Calculated properties

Compound; Symmetry; Case; measured; Functional; Formation energy [eV per atom]
NaSr₂OsTc₂O₉; P-3, trigonal; -; -; DFT (r2SCAN); -2.09
Sr2CoO4; Cmmm; -; -; r2SCAN+U; -2.27
Ca₂Ni₃B₆; Cmmm, orthorhombic; -; -; DFT (PBE); -0.32
RhPtGa₂; Fm-3m, cubic; -; -; DFT (PBE); -0.54
Mn(NH₃)₂Cl₂; C2/m, monoclinic; -; Mn(NH3)2Cl2 (Cmmm): formation enthalpy -175.9 kcal/mol (298 K); r2SCAN+rVV10; -0.81
WMoO6; P3; -; -; DFT (r2SCAN); -2.18
MgCoSi; P4₁22, tetragonal; -; -; DFT (r2SCAN); -0.23
RbLuO₂; P6₃/mmc, hexagonal; -; -; DFT (PBE); -2.65
ordered Ba₀.₅Sr₀.₅Ag; P4/nmm, tetragonal; -; -; r2SCAN+rVV10; 0.01
LaCl₂F; C2/c, monoclinic; nonmagnetic calculation; -; DFT (r2SCAN); -3.35
Ni3PdZn2B2; Cm; no spin; -; DFT (r2SCAN); -0.26
La4N2Te3; Pnnm; -; -; hybrid DFT (HSE06); -1.75
WMoTe4; P-6m2; -; -; r2SCAN+rVV10; -0.20
Sr2BN2Cl; Pnma; -; -; DFT (r2SCAN); -1.71
Li₅Fe₄MoO₁₀; C2/m, monoclinic; -; -; r2SCAN+U; -1.96
LiCaTaS₄; I-4, tetragonal; -; -; r2SCANh; -1.52
K₂BeF₄; Pnma, orthorhombic; -; -; r2SCAN0; -3.39
CaHfSiO₅; C2/c, monoclinic; -; -; DFT (PBE); -3.18
ScPt2In; Fm-3m; -; -; DFT (PBE); -0.91
TlLaTe2; P4/mmm; -; -; r2SCAN+rVV10; -1.20
YbH2; Pnma; -; formation enthalpy -42.1 kcal/mol (298 K); DFT (PBE); -0.57
ordered MnSe₀.₄S₀.₆; R3m, rhombohedral; -; -; hybrid DFT (HSE06); -1.15
BaLu2PtO5; P4/mbm; -; -; DFT (r2SCAN); -2.91
ZnB₂S₄; I-4, tetragonal; -; -; DFT (PBE); -0.49
SnCl₂; Amm2, orthorhombic; -; SnCl2 (phase not stated): formation enthalpy -325.1 kJ/mol (298 K, marked uncertain); r2SCAN+rVV10; -1.20
KBaPt₂P₂; P2₁, monoclinic; -; -; DFT (PBE); -0.90
HgWO4; C2/c; -; formation enthalpy -937 kJ/mol (298 K); r2SCANh; -1.68
LaTa₄B₄C; Pmmn, orthorhombic; -; -; DFT (PBE); -0.61
Rb2MnCl5; P4/mmm; -; -; r2SCANh; -1.88
CuCl₄; P2₁/c, monoclinic; -; -; DFT (r2SCAN); -0.45
Zr₂Mn₂InGa; Cmcm, orthorhombic; -; -; DFT (r2SCAN); -0.36
Na₇Ge₂SbO₁₀; C2/m, monoclinic; -; -; DFT (r2SCAN); -1.82